{"formula": "Pd3RhBa4(0001) surface", "sg": "P-3m1", "xc": "r²SCAN", "work function φ [eV]": 2.7}